Cu1 O1, atomically thin sheet, at the lattice parameters of SnO; WC; DOS within ~0.4 eV of E_F: 0.468 states/eV per atom
O6 Sr2 Ta1 Ti1 (P4/mmm, no. 123); PBEsol; DOS within ~0.2 eV of E_F: 0.204 states/eV per atom
HfZrO4 (I-4m2); WC; formation energy: -3.60 eV per atom
Ag3 Al1 (Pmmn, no. 59); LDA; volume: 15.8 Å³/atom
Li4NCl (R-3m), -3% biaxial strain in the (0001) plane; PBEsol; relative change in the (0001) interplanar spacing: 1.275 %
ordered Sn0.75Ge0.25S2, atomically thin sheet, uniaxial ε = +3% along the shortest lattice translation; r2SCAN; m_e*: 0.42 mₑ
ordered Cd0.5Zn0.5S0.75Se0.25 (P3m1, no. 156), (0001) biaxial strain, ε = +1.5%; PBEsol; strain energy per atom: 2.891 meV/atom; mean biaxial stress (tension positive): 1.512 GPa
Mo1 S1 Se1, atomically thin sheet, uniaxial ΔL/L_0 = +0.5% along the in-plane direction orthogonal to a shortest lattice vector; GFN1-xTB (tight binding); theoretical lowest direct band-gap energy E_dir: 1.345 eV
ordered TiS0.5Te1.5 (P3m1, no. 156), at the lattice parameters of Mo2STe3; rev-vdW-DF2; DOS within ~0.2 eV of E_F: 0.824 states/eV per atom
La1 O4 Ta1 (Cmmm, no. 65); WC; m_e*: 0.76 mₑ
Eu1 In2 Si2 (P4mm, no. 99), [001] axis strained uniaxially by -2.4%; PBEsol; net magnetic moment μ: 1.37 μ_B/atom
ScInGaN3 (C2/c); PET-OMat-S (machine-learned potential); G_Hill: 103.6 GPa; E_Hill: 259.5 GPa; highest Gamma-point phonon wavenumber of the calculated cell: 604.8 1/cm; E − E(Imm2 ordering): 0.786 meV/atom
Fe5 Sc1 (P6/mmm, no. 191); PBE; DOS within ~0.2 eV of E_F: 0.910 states/eV per atom; spin polarisation in the vicinity of the Fermi level: 12.77 %; largest on-site spin moment: 1.998 μ_B
O5 Ta1 V1 (Pmc21, no. 26), at the lattice parameters of TaNbO5; r2SCAN; mean nearest-neighbour distance: 1.789 Å; average distance from the V site to its 5 nearest neighbors: 1.820 Å
S1 Sb2 Te2 (R3m, no. 160), (0001) biaxial strain, ε = +0.75%; SevenNet-0+D3(BJ) (machine-learned potential); volume: 28.9 Å³/atom
P2 V1 (C2/m, no. 12); SevenNet-0 (machine-learned potential); volume: 13.7 Å³/atom